crystal  space group  system  theory  result
ZrSnSe2S2  P-4, tetragonal  at 6 GPa  DFT-LDA  CBM effective mass 0.53 m₀
Mg6ZnAl  P4/mmm  -  r²SCAN  average volume per atom 20 Å^3/atom